Computed values

Ti₆Al₃C₂N (space group P6₃22, no. 182); rMS-RPBEl; formation energy: -0.89 eV/atom
orthorhombic gadolinium nickelate, (100) surface, thickness t = 5.5 Å; HISS; net magnetic moment: 1.60 μB/atom
In₅Ga₂AlN₈ (space group P3m1, no. 156); DFT-HSE06; computed widest gap near the Fermi level: 1.285 eV; computed gap between filled and empty levels: 1.285 eV
MgVRu₂ (space group P4/mmm, no. 123), (110) surface, thickness t = 8.4 Å; DFT-HSE06; density of states within about 0.2 eV of the Fermi level: 0.493 states/eV per atom
Ga5AlN5As (space group P3), In substituting for Ga (site 3 of 3), 20% In; revTPSS; median energy of the optical transitions: 5.559 eV
TiBiSe₂ (space group P-6m2, no. 187), (11-20) surface, thickness t = 7.0 Å; DFT-r2SCAN; net magnetic moment: 0.02 μB/atom
K₄H₃F (space group I4/mmm, no. 139), neutral V_F, relative to the pure elements, supercell of 32 atoms; SevenNet-l3i5+D3(BJ) (machine-learned potential); formation energy: 5.55 eV
HfIn2 (space group Cmmm), (010) surface, 6.7 Å film; DFT-HSE06; computed band gap: 0.00 eV
Co₃Cu₄Ni (space group Pm, no. 6); EAM (force field); bulk modulus: 142 GPa
InGaAl₂O₆ (space group R-3, no. 148); DFT-HSE06; computed widest gap near the Fermi level: 5.004 eV; computed gap between filled and empty levels: 5.004 eV
Ta₄CoSi (space group P4/mcc, no. 124), neutral Heᵢ, relative to the pure elements, supercell of 24 atoms; DFT-PBEsol; formation energy: 3.72 eV
iron diantimonide (space group Pnnm, no. 58); DFT (LDA) (remark: doubtful: the average over energy may be far from the value at the Fermi level itself, and can even change the other way); density of states within about 0.2 eV of the Fermi level: 0.524 states/eV per atom
BaPdTe (space group P6₃/mmc, no. 194), neutral V_Ba, relative to the pure elements, supercell of 24 atoms; DFT-PBEsol; formation energy: 3.71 eV
W₆PdIr (space group Pm-3, no. 200); vdW-DF-C09; density of states within about 0.4 eV of the Fermi level: 0.966 states/eV per atom
NiCu₂Al₂ (space group R3m, no. 160), Sn_Al (next to 6 Al and 6 Cu), on 1 of 14 sublattice sites; DFT-PBEsol; density of states within about 0.4 eV of the Fermi level: 0.490 states/eV per atom
Ba₃In₂Bi₂Sb₂ (space group Cm, no. 8); MACE-MPA-0 (machine-learned potential); transverse speed of sound in a polycrystal: 1.315 km/s; elastic Debye temperature: 129.9 K